| Formula | Symmetry | System | Theory | Remark | Result |
|---|---|---|---|---|---|
| Mg3Y4Bi intermetallic | R-3m, No. 166 | - | PET-MAD-S 1.6 (machine-learned potential) | - | mean atomic volume 27.4 Å³ per atom |
| rubidium iron sulfide Rb4Fe2S5 | P-1, No. 2 | neutral Cu interstitial, supercell size: 44 atoms | WC | not the ground state | near-Fermi-level density of states (DOS, window half-width ≈ 0.4 eV) 0.385 states/eV per atom; DOS spin polarization near E_F 46.52 %; total magnetic moment per cell 28.89 μ_B; largest local spin magnetic moment μ_spin 3.231 μ_B |